DFT results

We ran HSE06 ΔSCF on r2SCAN+rVV10 geometries on a C atom (bonded to 3 H and C) of intact adsorbed BuOH on dehydrated amorphous SiO2 with strained, exposed Si sites and 1.4 free OH/nm² (surface coverage 0.69 nm⁻²) (remark: its lab check passed, but had no case like this; one small patch, and a learned potential made the glass; the surface is metastable, as it has a lower form) and found that its C 1s binding energy (referenced to the vacuum level of the adsorbate-free surface, calibrated to one measured line) is 290.56 eV.